Computed values

RuH(PF3)3* → RuH(PF3)2* + PF3* on Ru(0001) / r2SCAN+rVV10//rev-vdW-DF2 (remark: the same calculation in rev-vdW-DF2 missed its lab check; an earlier saddle may be higher) / ETS − EIS, with the adsorbed reactant as initial state: 0.34 eV
the reaction CH2NH2* → CH2* + NH2* on Mo(111) / optB88-vdW//rev-vdW-DF2 (remark: the same calculation in rev-vdW-DF2 missed its lab check) / ETS − EIS, with the adsorbed reactant as initial state: 0.81 eV